At the DD-PBE0 level, CaRuCdH6 (Cm, No. 8) shows a calculated band gap of 4.21 eV.